Computed values

Ca2MgRh4P3 (No. 115) was studied in r2SCAN, where its hyperbolic bandwidth equals 0.00 eV and its mean interband ε″ (800–2500 nm) equals 35.